{"formula": "(101) surface of α-cristobalite SiO2 with a single-silanol density of 4.9 nm⁻²", "case": "surface O atom (bonded to H and Si, and to Mg of the adsorbate; 0.1 Å below the adsorbate-free surface's top heavy atom) beside the adsorbed product of the step Mg-O-H* + Hf(NMe2)4 → Mg-O-Hf(NMe2)3* + HNMe2 (earlier: MgCp2 binds at O-H and loses Cp as CpH, then H2O replaces the grafted group's Cp with OH, releasing CpH), at a coverage of 0.61/nm²", "xc": "PBEsol ΔSCF on r2SCAN+rVV10 geometries", "remark": "its lab check passed, but had no case like this; the product may have lower forms", "O 1s core-level binding energy (CLBE, from the surface's pre-adsorption vacuum level, aligned to one measured peak) [eV]": 539.46, "O 1s core-level shift with respect to the substrate line [eV]": 1.52}
{"formula": "clean rutile-GeO2(110) slab", "case": "surface O atom (bonded to 3 Ge; 2.4 Å below the surface's top heavy atom; one of 6 alike)", "xc": "HSE06 ΔSCF on r2SCAN+rVV10 geometries", "remark": "its lab check passed, but had no case like this", "O 1s binding energy (referenced to the vacuum level, calibrated to one measured line) [eV]": 537.33, "O 1s core-level shift with respect to the substrate line [eV]": -0.72}
{"formula": "hydroxylated α-Al2O3(0001) (15.3 bridging OH/nm²)", "case": "surface O atom (bonded to 2 Al, and to Hf of the adsorbate; accepting an H bond from O; level with the adsorbate-free surface's top heavy atom) beside the adsorbed product of the step O-HfCl3* + H2O → O-HfCl2(OH)* + HCl (earlier: HfCl4 binds at O-H and loses Cl as HCl), at a coverage of 0.73/nm²", "xc": "PBEsol ΔSCF on r2SCAN+rVV10 geometries", "remark": "its lab check passed, but had no case like this; the product may have lower forms", "O 1s core-level binding energy (CLBE, from the surface's pre-adsorption vacuum level, aligned to one measured peak) [eV]": 534.24, "O 1s core-level shift with respect to the substrate line [eV]": -0.10}
{"formula": "uncovered (0001) face of cobalt", "case": "O atom (bonded to H and C, and to Co of the surface) of intact adsorbed iPrOH, at a coverage of 1.19/nm²", "xc": "r2SCAN ΔSCF on r2SCAN+rVV10 geometries", "remark": "the hole is probably overscreened in this small cell", "BE(O 1s) relative to the Fermi edge with single-line experimental calibration [eV]": 532.55}
{"formula": "pristine C54 TiSi2(001)", "case": "O atom (bonded to C; O-C 1.15 Å; one of 3 alike) of intact adsorbed W(CO)6, at a coverage of 0.64/nm²", "xc": "PBEsol ΔSCF on r2SCAN+rVV10 geometries", "remark": "its lab check passed, but had no case like this; the thin slab distorts; the surface is metastable, as it has a lower form; at best metastable, as a reacted form is lower; a charge-transfer final state, so the main line may lie higher", "BE(O 1s) relative to the Fermi edge with single-line experimental calibration [eV]": 532.49}
{"formula": "Si(111) surface with each topmost Si atom capped by one OH", "case": "O atom (in ClMoO2; bonded to Mo; accepting an H bond from O; one of 2 alike) of the adsorbed product of the step O-H* + MoO2Cl2 → O-MoO2Cl* + HCl, at a coverage of 0.87/nm²", "xc": "HSE06 ΔSCF on r2SCAN+rVV10 geometries", "remark": "its lab check passed, but had no case like this; an idealized termination; the product may have lower forms; less sure, as electrons probably drifted into a level that the hole pulls down", "O 1s core-level binding energy (CLBE, from the surface's pre-adsorption vacuum level, aligned to one measured peak) [eV]": 535.59}
{"formula": "hydroxylated (-111) face of monoclinic-phase HfO2 bearing 2.3 terminal and 2.3 bridging OH groups per square nanometer", "case": "surface O atom (bonded to 4 Hf; 2.8 Å below the surface's top heavy atom; one of 6 alike)", "xc": "HSE06 ΔSCF on r2SCAN+rVV10 geometries", "remark": "its lab check passed, but had no case like this", "O 1s binding energy (referenced to the vacuum level, calibrated to one measured line) [eV]": 535.54, "O 1s core-level shift with respect to the substrate line [eV]": 0.34}
{"formula": "orthorhombic Hf0.5Zr0.5O2(100) film on an amorphous Al2O3 substrate", "case": "mean line of the regular O atoms inside the amorphous Al2O3 in a stack", "xc": "PBEsol ΔSCF on HSE06 geometries", "remark": "one small model of the interface; the alloy is an ordered stand-in; includes this model's interface dipole", "core-level O 1s binding energy (from the valence band maximum of orthorhombic Hf0.5Zr0.5O2, calibrated to one measured line) [eV]": 529.28}
{"formula": "Ir(111)-(2×2) with 0.25 ML of O in fcc sites", "case": "surface O atom (bonded to 3 Ir, and to Mg of the adsorbate; 0.1 Å above the adsorbate-free surface's top heavy atom) beside intact adsorbed MgCp2, at a coverage of 0.98/nm²", "xc": "r2SCAN ΔSCF on r2SCAN+rVV10 geometries", "remark": "its lab check passed, but had no case like this; partly dissociated, with a bond stretched by over 18%", "BE(O 1s) relative to the Fermi edge with single-line experimental calibration [eV]": 530.32}
{"formula": "bare amorphous InGaZnO4", "case": "surface O atom (bonded to Ga, Zn and In, and to In of the adsorbate; 1.9 Å below the adsorbate-free surface's top heavy atom) beside intact adsorbed In(NMe2)3, coverage 0.86 per nm²", "xc": "HSE06 ΔSCF on r2SCAN+rVV10 geometries", "remark": "its lab check passed, but had no case like this; one small patch, and a learned potential made the glass", "O 1s core-level binding energy (CLBE, from the surface's pre-adsorption vacuum level, aligned to one measured peak) [eV]": 536.05, "O 1s core-level shift with respect to the substrate line [eV]": 0.00}
{"formula": "hydroxylated wurtzite ZnO(10-10), with 3.0 terminal OH, 3.0 bridging OH and 3.0 H2O per nm²", "case": "surface O atom (bonded to 4 Zn; 2.6 Å below the surface's top heavy atom; one of 8 alike)", "xc": "PBEsol ΔSCF on r2SCAN+rVV10 geometries", "O 1s binding energy (referenced to the vacuum level, calibrated to one measured line) [eV]": 535.05, "O 1s core-level shift with respect to the substrate line [eV]": 0.00}
{"formula": "half-monolayer (2×1) phase of O in triply coordinated sites on Mo(110)", "case": "O atom (bonded to Ru) of intact adsorbed RuO4, at a coverage of 0.89/nm²", "xc": "PBEsol ΔSCF on r2SCAN+rVV10 geometries", "remark": "its lab check passed, but had no case like this; partly dissociated, with a bond stretched by over 18%; at best metastable, as a reacted form is lower; a bond of the surface opens", "BE(O 1s) relative to the Fermi edge with single-line experimental calibration [eV]": 530.60}
{"formula": "bare monoclinic ZrO2(-111)", "case": "surface O atom (bonded to 2 Zr, and to Si of the adsorbate; 0.1 Å above the adsorbate-free surface's top heavy atom) beside reacted SiH2Cl2 (split into ClH2Si (on O and Zr) and Cl (on Zr)), coverage 0.75 per nm²", "xc": "r2SCAN ΔSCF on r2SCAN+rVV10 geometries", "remark": "its lab check passed, but had no case like this; other products may be lower", "O 1s core-level binding energy (CLBE, from the surface's pre-adsorption vacuum level, aligned to one measured peak) [eV]": 536.41, "O 1s core-level shift with respect to the substrate line [eV]": 1.26, "initial-state part of BE(O 1s) − BE(substrate O 1s) [eV]": 0.43, "final-state term of ΔE_B(O 1s) relative to the substrate peak [eV]": 0.83}
{"formula": "gaseous butylphosphonic acid (BuPO3H2)", "case": "O atom (bonded to P), single molecule in vacuum", "xc": "PBEsol ΔSCF on r2SCAN+rVV10 geometries", "O 1s binding energy (referenced to the vacuum level, calibrated to one measured line) [eV]": 536.82, "XPS chemical shift of O 1s vs. O bonded to 2 H in H2O(g) [eV]": -3.08}
{"formula": "MgO(111) (hydroxylated, bridging OH: 13.1 nm⁻²)", "case": "surface O atom (bonded to 2 H and 3 Mg; donating an H bond to Cl, donating 2 H bonds to O; 0.2 Å above the adsorbate-free surface's top heavy atom) beside reacted HCl (split into Cl (with no bond to the surface) and H (on O)), at a coverage of 1.09/nm²", "xc": "PBEsol ΔSCF on r2SCAN+rVV10 geometries", "remark": "its lab check passed, but had no case like this; other products may be lower", "O 1s core-level binding energy (CLBE, from the surface's pre-adsorption vacuum level, aligned to one measured peak) [eV]": 535.94, "O 1s core-level shift with respect to the substrate line [eV]": 3.58}
{"formula": "bilayer of a-HfO2 on top of a-SiO2", "case": "mean line of the regular O atoms inside the amorphous SiO2 in a stack", "xc": "r2SCAN ΔSCF on HSE06 geometries", "remark": "one small model of the interface; includes this model's interface dipole", "O 1s BE vs. amorphous HfO2 VBM (calibrated to one measured line) [eV]": 530.08}
{"formula": "β-Si3N4 (0001) with surface densities of 6.0 nm⁻² for NH2 and 6.0 nm⁻² for NH", "case": "O atom (bonded to C and Hf; one of 4 alike) of intact adsorbed Hf(OEt)4, at a coverage of 0.67/nm²", "xc": "HSE06 ΔSCF on r2SCAN+rVV10 geometries", "remark": "its lab check passed, but had no case like this", "O 1s core-level binding energy (CLBE, from the surface's pre-adsorption vacuum level, aligned to one measured peak) [eV]": 535.14}
{"formula": "uncovered (0001) face of ruthenium", "case": "O atom (bonded to 3 Ru of the surface) of adsorbed atomic O, at a coverage of 0.99/nm²", "xc": "PBEsol ΔSCF on r2SCAN+rVV10 geometries", "BE(O 1s) relative to the Fermi edge with single-line experimental calibration [eV]": 530.65}
{"formula": "W(110)/m-HfO2(010)/W(110) stack with 5.6 extra O atoms per nm²", "case": "O atom (bonded to 4 Hf at 2.10 to 2.22 Å; 3.2 Å from the defect's centre; 4.3 Å into the monoclinic HfO2(010) from the electrode's outer plane) at interstitial O (1.5 Å into the monoclinic HfO2(010) from the electrode's outer plane) in a stack", "xc": "PBEsol ΔSCF on r2SCAN geometries", "remark": "atoms' shifts narrowly missed their lab check; one small model of the interface; the oxide's binding energies are probably too high", "O 1s XPS peak position in binding energy (E_F = 0, calibrated to one measured peak) [eV]": 531.56}
{"formula": "bare GaN(10-10)", "case": "O atom (in C5H7O2; bonded to C, and to Ga of the surface; one of 2 alike) of reacted acetylacetone (enol) (split into C5H7O2 (on Ga) and H (on N)), coverage 1.01 per nm²", "xc": "HSE06 ΔSCF on r2SCAN+rVV10 geometries", "remark": "its lab check passed, but had no case like this; other products may be lower", "O 1s core-level binding energy (CLBE, from the surface's pre-adsorption vacuum level, aligned to one measured peak) [eV]": 536.61}
{"formula": "bare hexagonal La2O3(0001)", "case": "surface O atom (bonded to 3 La, and to Hf of the adsorbate; 0.5 Å above the adsorbate-free surface's top heavy atom) beside the adsorbed product of the step HfCl4 → HfCl3* + Cl*, coverage 0.83 per nm²", "xc": "HSE06 ΔSCF on r2SCAN+rVV10 geometries", "remark": "its lab check passed, but had no case like this; the product may have lower forms; a little less sure, as it converged slowly", "O 1s core-level binding energy (CLBE, from the surface's pre-adsorption vacuum level, aligned to one measured peak) [eV]": 534.22}